Calculations on a Zn atom (in CH3Zn; bonded to C, and to 3 Mo of the surface) of reacted ZnMe2 (split into CH3Zn (on Mo) and CH3 (on Mo)) on pristine Mo(110) (θ = 0.89 nm⁻²) with r2SCAN+rVV10 (remark: other products may be lower) yield a bond length Zn-C of 1.95 Å, a shortest bond length Zn-Mo (to the surface) of 2.72 Å, a longest bond length Zn-Mo (to the surface) of 2.89 Å and a height above the adsorbate-free surface's top heavy atom of 2.2 Å.